DFT results

1. rock-salt tantalum carbide (space group No. 225), Fe replacing Ta: r²SCAN (remark: not checked against measurements) isotropic elastic dipole (positive for lattice expansion) -3.4 eV
2. BN (space group F-43m), interstitial Be, in the lowest form on its migration path: GGA-PBEsol (remark: not checked against measurements) diagonal component of the isotropic elastic dipole tensor, P11 = P22 = P33 (charge state +2, EF at VBM, positive for lattice expansion) 16.3 eV